Calculated properties

Task: estimate the HSE06 hybrid DFT result for AgZn₅ (space group P4/mmm).
Answer: calculated Eg 0.00 eV

Q: What does DFT (PBEsol) give for HfZr5C6 (space group C2/m) (+2.25% biaxial strain in the (100) plane)?
A: The cell volume per atom is 13.0 Å3/atom.

Q: What does LDA (VWN) give for Mg4Pd3In (space group P4/mmm)?
A: The near-Fermi-level density of states (DOS, window half-width ≈ 0.2 eV) is 0.336 states/eV per atom.

Task: estimate the DFT (PBEsol) result for InMoIr₂ (space group P4/mmm).
Answer: cell volume per atom 15.5 Å3/atom

Q: What does r2SCAN meta-GGA give for FeCo₄Pt (space group P6/mmm) (under +3% shear between [0001] and [112̄0])?
A: The spin polarization near EF is -65.05 %, the largest on-site spin moment is 3.068 μ_B, the strain-induced change in total energy is 0.364 meV/atom and the shear stress τ is 0.115 GPa.

Q: What does MACE-MPA-0 (machine-learned potential) give for Ag2CuNTe4 (space group P-42c)?
A: The E_form is 0.26 eV per atom.

Q: What does mTASK give for Ca₃Al₃Sn₂VO₁₄ (space group P321)?
A: The calculated minimum direct band gap is 2.679 eV.

Q: What does r2SCAN meta-GGA give for L12 Mn₃Ge?
A: The net magnetization is 2.35 μB per atom.
Measurements on Mn3Ge (D0_22, I4/mmm) find a saturation moment per atom of 0.23 μB (298 K, composition Mn3.4Ge).

Task: estimate the PET-OMAD-S (machine-learned potential) result for TiAu₆In (space group C2/m).
Answer: E_form -0.23 eV per atom

Task: estimate the PET-OMat-S (machine-learned potential) result for Zr₄RuPd (space group P4/mmm).
Answer: VRH shear modulus G 47.82 GPa, polycrystalline Young's modulus (Hill) 127.2 GPa, elastic modulus C11 215.0 GPa, elastic modulus C12 82.59 GPa, elastic modulus C13 98.22 GPa and elastic modulus C33 145.0 GPa

Q: What does MACE-MPA-0 (machine-learned potential) give for AlSr2NbO6 (space group P4/mmm)?
A: The E_form is -3.05 eV per atom.

Q: What does DFT (PBEsol) give for Hf₃Cr₂C₂N₃ (space group R3m)?
A: The E_form is -1.01 eV per atom.